First-principles data

formula, symmetry, system, theory, calculated band-gap energy [eV]
Sc2In3GaN6, C2/m, "(100) surface, 9.6 Å film", WC, 0.00
CsNa2TaS4, I-42m, "(100) surface, 3.6 Å film", r²SCAN, 2.88
Mn2Cr3WB8, C2, -, r²SCAN, 0.00
Cd2OTe, I-42d, "(110) surface, 4.1 Å thick film", HSE, 2.85
L21 TiPd2Al, -, -, HISS, 0.00
LaYBi, I4/mmm, "(001) surface, 8.9 Å thick film", r²SCAN, 0.00
Ti2NiAl, I4/mmm, -, HSEsol, 0.00
WRuGe2, Fm-3m, "(110) surface, 8.6 Å thick film", HSEsol+SOC, 0.00